First-principles data

[r2SCAN with HSE06 band edges] HfO2 covered by Tc3Ti (remark: a learned potential made the glass; doubtful): Schottky barrier to the valence band = 3.88 eV
[r2SCAN+rVV10] film of cubic Nb3Ge(100) on trigonal Ge2Sb2Te5(0001), fit 2 (remark: this method failed a lab check: work of separation): work of separation per unit area = 2.25 J m⁻²
[r2SCAN+rVV10] film of hexagonal SrPd5(0001) on rhombohedral LaAlO3(0001) (remark: this method failed a lab check: work of separation): work of separation per unit area = 1.29 J m⁻²
[r2SCAN+rVV10 with HSE06 band edges] single-layer TiS3 on a TaSe2 electrode (remark: this method failed a lab check: a barrier's change between two contacts, against spectra): Schottky barrier to the conduction band = 0.816 eV, Schottky barrier to the valence band = 0.300 eV
[r2SCAN+rVV10 with HSE06 band edges] cubic Pb(110) contact on trigonal Te(10-10) (remark: this method failed a lab check: a barrier's change between two metals on one substrate): Schottky barrier to the conduction band = 0.280 eV, Schottky barrier to the valence band = 0.132 eV
[r2SCAN+rVV10] C2/c NdB3O6(10-1) on Pm-3m SrTiO3(100): work of separation per unit area = 1.03 J m⁻², shortest interfacial contact distance = 1.49 Å, interfacial dipole energy = -0.102 eV
[r2SCAN+rVV10] Fe(110) coating on HfO2(111) (baddeleyite type) (remark: this method failed a lab check: a work of adhesion's change between two substrates): interface separation energy = 1.70 J m⁻², adhesion work (no more than twice the surface energy of the metal) = 1.70 J m⁻², contact angle θ = 114 degrees
[r2SCAN] ZrO2 covered by FeTi (remark: a learned potential made the glass; this method failed a lab check: effective work function on HfO₂): effective gate work function φm,eff = 3.77 eV